Formula & System & Functional & Remark & Result \\
\hline
α-cristobalite SiO2(101) slab terminated with NH2 at 4.9 groups/nm² & reaction N-H* + RuO4 → N-RuO3(OH)*, supercell area of 1.63 nm² & r²SCAN+rVV10 & this method missed its lab check on barriers; the slab has a lower form; the surface is metastable, as it has a lower form & energy barrier with respect to the adsorbed state 1.43 eV; transition-state energy referenced to the reactants at infinite separation 0.93 eV \\
bare TiN(100) & reaction SiMe2(tBu)(NMe2) → C8H20NSi* + H* (by C-H scission, on the surface's metal atoms; SiMe2(tBu)(NMe2) = (tert-butyl)(dimethylamino)dimethylsilane), 1.16 nm² cell & rev-vdW-DF2//r²SCAN+rVV10 & r2SCAN+rVV10 missed its lab check on barriers & energy barrier with respect to the adsorbed state 1.82 eV; transition-state energy referenced to the reactants at infinite separation 0.95 eV \\
dimerized Si(100)-(2×1) surface saturated with one H atom per dimer atom & reaction MoCl5 → MoCl5* (in which the surface's Si-Si bond parts), supercell area of 1.18 nm² & r²SCAN+rVV10 & this method missed its lab check on barriers; a spin crossing wasn't calculated; a structure isn't fully relaxed; other bonds change too & energy barrier with respect to the adsorbed state 0.78 eV; transition-state energy referenced to the reactants at infinite separation 0.04 eV \\
clean Si(001)-2×1 terminated by a monolayer of Ge & reaction Ge2H6(g) → GeH3* + GeH3* (dissociative adsorption; the two halves go to facing atoms of two dimer rows) at whichever two nearby dimer atoms give the lowest path (bare Ge and bare Ge), surface supercell of 2.36 nm² & r²SCAN+rVV10 & this method missed its lab check on barriers & activation energy with respect to the adsorbed reactant 0.63 eV; apparent barrier referenced to separated reactants 0.00 eV; reverse barrier height Eb,rev 1.49 eV; overall kinetic barrier (largest cumulative energy climb between any state and a later one) 0.63 eV \\